{"formula": "Pb3Fe2F12", "sg": "P-1", "xc": "r²SCAN+U and HSE06", "highest polar LO phonon frequency [1/cm]": 594}
{"formula": "BaCu2GeS4", "sg": "P3121", "xc": "r2SCAN", "highest polar LO phonon frequency [1/cm]": 401}